With DFT (r2SCAN), we obtain for tetragonal Co1 Fe1 Si2 Y2 in P-4m2 a ΔE$_{f}$ of -0.63 eV atom⁻¹. Calculations on orthorhombic Au1 Rb2 Sb1 in Cmcm with r2SCAN+rVV10 shifted to the HSE06 gap yield a computed absorption onset energy minus bandgap of 0.41 eV, a direct-transition absorption onset at α = 10 × 10⁴ cm⁻¹ of 2.32 eV, an α$_{dir}$(589 nm) of 1.2 per μm and a photovoltaic efficiency limit of a 0.5 μm film from direct optical transitions of 21.1 %.